First-principles data

Within r²SCAN, the (10-10) surface of RuAl6Si2 [P-62m] (17.5 Å film) is found to have a surface energy σ of 0.81 J/m². The (110) surface plane of orthorhombic SnGe2 [No. 63] (8.2 Å thick hydrogen-passivated film) was studied in DFT-LDA, where its IP equals 4.73 eV. Within MS0, the (11-20) surface plane of rhombohedral CaCu2Si [No. 166] (6.1 Å slab) is found to have a computed E_gap of 0.00 eV. A thin (11-20)-oriented layer of Ti2O3 (~8 Å thick, outermost O replaced by Se) was studied in HSEsol, where its vacuum work function equals 4.73 eV. O_N (site 3 of 4) in monoclinic Hf6ZrN7 [No. 12] (1 in every 21 substituted) was studied in r2SCAN+rVV10, where its DOS within ~0.4 eV of E_F equals 0.300 states/eV per atom. Within HSE, neutral Sn_Zr (site 2 of 2) in orthorhombic Zr2Sn [No. 62] (24-site supercell, μ_Zr at the Zr-rich limit) (remark: doubtful: it includes the strain energy of another functional's geometry) is found to have an E_f of 2.25 eV. Mo_Fe (site 1 of 4) in tetragonal MnFe4PdNi4 [No. 99] (with 12.5% molybdenum) was studied in r²SCAN, where its DOS within ~0.4 eV of E_F equals 0.704 states/eV per atom, its spin polarisation in the vicinity of the Fermi level equals -32.62 %, its net μ_spin per cell equals 32.49 μB and its maximum local spin moment equals 3.822 μB. Mg substituting for Sc in ScIr3B2 [P6/mmm] (16.7% Mg) was studied in HSE (remark: doubtful: the cell's symmetry or starting geometry may have kept it from a lower structure), where its DOS within ~0.4 eV of E_F equals 0.145 states/eV per atom. Within HSE03, C_N in tetragonal Ca2PtAuN [No. 123] (1 in every 8 substituted) is found to have a DOS within ~0.4 eV of E_F of 0.359 states/eV per atom. Within HSEsol, the (100) surface plane of tetragonal V5Al3 [No. 119] (7.4 Å slab) is found to have a vacuum work function of 4.55 eV. Within GGA-PBEsol, Ba_Sr (18-fold site) in monoclinic Sr3Ag9In2 [No. 12] (1 in every 6 substituted) is found to have a ΔE_sub of -0.10 eV. Within HSE, neutral V_Si (10-fold site) in orthorhombic IrCo3Si2 [No. 26] (supercell size: 24 atoms, reference: pure elements) (remark: doubtful: it includes the strain energy of another functional's geometry) is found to have an E_f of 1.40 eV. Within PET-OMat-S (machine-learned potential), rhombohedral Hf2InN [No. 160] is found to have an elastic modulus C44 of 78.05 GPa, a ν (Hill average) of 0.257, a longitudinal acoustic velocity (polycrystalline average) of 4.573 km/s, a transverse elastic wave velocity in the polycrystal of 2.617 km/s and a Debye temperature Θ_D from the average sound velocity of 336.8 K. Within GGA-PBEsol, K_Ca in scheelite-type CaMoO4 (1 in every 4 substituted) is found to have a ΔE_sub of 5.53 eV. Within HSE, the (11-20) surface plane of hexagonal SrHgPb [No. 186] (7.5 Å slab) (remark: doubtful: it includes the strain energy of another functional's geometry) is found to have a surface energy σ of 0.58 J/m². Within HSE, the (11-20) surface plane of rhombohedral ordered Cd0.8Hg0.2Se [No. 160] (4.3 Å slab) is found to have a computed E_gap of 2.54 eV. The (100) surface of Pb2SnS3 [Immm] (8.3 Å film) was studied in TPSS (remark: doubtful: it includes the strain energy of another functional's geometry), where its surface energy σ equals 0.23 J/m². P substituting for N (site 2 of 8) in InAl7N8 [Pm] (1 in 16) was studied in GGA-PBEsol, where its ΔE_sub equals 3.12 eV. The (100) surface plane of tetragonal Cs2CdGeTe4 [No. 121] (13.5 Å slab) was studied in GGA-PBEsol, where its electron affinity (EA) equals 4.12 eV. The (100) surface plane of tetragonal UCu2Si2 [No. 139] (3.9 Å slab) was studied in GGA-PBEsol, where its surface energy σ equals 2.01 J/m². A (11-20) film of TaTiSi2 (about 7 Å thick ({110} on the underlying cubic axes), with C for the outermost Si) was studied in GGA-PBEsol, where its DOS within ~0.2 eV of E_F equals 0.631 states/eV per atom. The (110) surface plane of cubic CrRuIrGa [No. 216] (10.5 Å slab) was studied in r²SCAN (remark: not the ground state; doubtful), where its vacuum work function equals 4.63 eV. The (100) surface plane of monoclinic In2GeTe6 [No. 15] (12.4 Å slab) was studied in N12-SX, where its computed smallest direct gap equals 0.603 eV. rhombohedral CaCdC2O6 [No. 148] was studied in r²SCAN, where its lattice constant a equals 4.975 angstrom and its unit-cell parameter c equals 16.62 angstrom. Pt substituting for Si in 3C-SiC [F-43m] (1 in 16) was studied in r²SCAN, where its ΔE_sub equals 5.31 eV. Within r2SCAN+SOC, orthorhombic W2B3 [No. 44] (remark: doubtful: it includes the strain energy of another functional's geometry) is found to have an enthalpy of formation of -0.28 eV per atom. Ba substituting for Sr (next to 4 Ag and 3 Ga) in Sr2AgGa [P21/m] (1 in 16) was studied in r²SCAN, where its lattice constant a equals 6.085 angstrom, its lattice parameter b equals 4.778 angstrom, its unit-cell parameter c equals 9.050 angstrom, its mean dopant–neighbour distance over the 7 closest atoms equals 3.477 angstrom and its atomic volume change ΔΩ/Ω_0 equals 0.680 %. A neutral Pd vacancy in Zr2Pt3PdSi4 [P-4m2] (40-atom cell) was studied in PBEsol+DMFT, where its largest persistent d-electron local moment in the paramagnet equals 0.035 μB and its largest instantaneous d-shell magnetic moment equals 0.785 μB. hexagonal MnFe6Ge6 [No. 191] was studied in GGA-PBEsol, where its computed E_gap equals 0.00 eV. Within GGA-PBEsol, neutral Ga_i in trigonal CaAu6Ga2 [No. 162] (supercell size: 27 atoms, reference: pure elements) is found to have an E_f of -0.08 eV. trigonal Rb2LiIrH6 [No. 164] was studied in HSE, where its m_e* equals 0.98 m_0. The (101) surface of Pt2Ni3Al5 [P4/mmm] (11.6 Å film) was studied in r2SCAN+rVV10, where its surface energy σ equals 2.46 J/m².